First-principles data

Task: estimate the RPBE result for aluminum on Co sites in the CoAl(110) / Si-terminated 3C-SiC(111) coincidence interface (single antisite per 0.90 nm², domain-matched 8:11 in surface cells, rotated 12.4°, residual strain of 3.1% and -3.3% in the SiC) (remark: not checked against measurements; an idealized interface, with no sites tried inside the SiC; the host has moments that may be an artifact; the interface was relaxed in a higher electronic state).
Answer: E_seg,min (from a substitutional site in bulk CoAl, negative if bound) -1.08 eV